DFT results

Task: estimate the vdW-DF result for the (0001) surface of Mg2Sc2Ag3 [R-3m] (21.3 Å film).
Answer: work function 3.1 eV

Task: estimate the PBEsol result for a (100)-oriented film of Hf$_{3}$Al$_{2}$ (around 11 Å in thickness).
Answer: work function 3.8 eV

Task: estimate the PBEsol result for a MnIr$_{4}$(110) slab [I4/m] (film thickness 12.7 Å) (remark: not the ground state).
Answer: work function 5.2 eV

Task: estimate the PBEsol result for a RuIr(10-10) slab [P-3m1] (film thickness 4.7 Å).
Answer: work function 5.3 eV

Q: What does rMS-RPBEl give for a Sc$_{2}$FeAg(110) slab [P4/mmm] (film thickness 6.6 Å) (remark: doubtful)?
A: The work function is 3.6 eV.

Task: estimate the HSE12s result for a neutral vacancy on the Zr sublattice (VZr) (site 2 of 2) in a sheet of Zr$_{3}$TaSe$_{8}$ (cell size N$_{atoms}$ = 36).
Answer: work function 6.2 eV

Q: What does HSE06 give for an YGa$_{4}$(100) slab [Imma] (film thickness 4.4 Å)?
A: The work function is 3.7 eV.

Task: estimate the r2SCAN+SOC result for an Au$_{2}$SnBi(100) slab [Pmmn] (film thickness 8.8 Å).
Answer: work function 4.4 eV

Q: What does r²SCAN give for a Fe$_{4}$CoPt$_{3}$(100) slab [I4/mmm] (film thickness 7.5 Å)?
A: The work function is 4.8 eV.

Task: estimate the PBEsol result for a Co$_{4}$NiIn$_{5}$(110) slab [P4/mmm] (film thickness 8.7 Å).
Answer: work function 4.6 eV

Q: What does r2SCAN+SOC give for a MgWRh$_{2}$(110) slab [P4/mmm] (film thickness 6.1 Å)?
A: The work function is 4.4 eV.

Q: What does r²SCAN give for a (110)-oriented film of Sr$_{4}$Mg$_{3}$Zn$_{2}$ (approximately 8 Å thick, indexed in the ordered unit cell, with In on the outermost Zn sites)?
A: The work function is 2.8 eV.

Task: estimate the r²SCAN result for an IrIn$_{5}$(100) slab [I4/mcm] (film thickness 10.6 Å).
Answer: work function 4.1 eV

Task: estimate the r2SCAN+SOC result for a neutral Mo-on-Re antisite defect (MoRe) (site 2 of 2) in a sheet of MoReS$_{4}$ (cell size N$_{atoms}$ = 36) (remark: doubtful: a missing or small moment may come from starting with too little spin, or none).
Answer: work function 4.6 eV

Task: estimate the r2SCAN+SOC result for a LuAgSn(11-20) slab [P6$_{3}$mc] (film thickness 9.2 Å).
Answer: work function 4.0 eV

Task: estimate the r²SCAN result for a TaMnFeSn(110) slab [F-43m] (film thickness 8.6 Å).
Answer: work function 4.6 eV

Task: estimate the HSE03 result for a LaCoGe$_{3}$(100) slab [I4mm] (film thickness 4.3 Å).
Answer: work function 4.2 eV

Q: What does v2-sregTM give for a TaPd$_{8}$(100) slab [I4/mmm] (film thickness 4.1 Å)?
A: The work function is 4.7 eV.

Q: What does r2SCAN+D3(BJ)-ATM give for a Ba$_{7}$Sr$_{4}$Ca(10-10) slab [P-3m1] (film thickness 17.5 Å)?
A: The work function is 2.4 eV.

Q: What does LDA give for the (100) surface of Hf5In2 [C2/m] (18.9 Å film)?
A: The work function is 3.9 eV.

Q: What does HSE06 give for a LaPd$_{2}$Sn$_{2}$(010) slab [C2/m] (film thickness 3.4 Å)?
A: The work function is 4.0 eV.

Task: estimate the mBEEF result for the (110) surface of Au8Zn2Sn [C2/m] (7.7 Å film) (remark: doubtful: the cells may differ in a second way, such as a distortion that only some of them made, so their differences needn't come from the stated change).
Answer: work function 4.7 eV

Task: estimate the PBEsol result for an Al$_{2}$GeSe(110) slab [I-42d] (film thickness 6.1 Å).
Answer: work function 4.9 eV

Q: What does r²SCAN give for a Co$_{2}$Ag$_{2}$Cu$_{3}$(001) slab [C2/m] (film thickness 11.8 Å)?
A: The work function is 4.0 eV.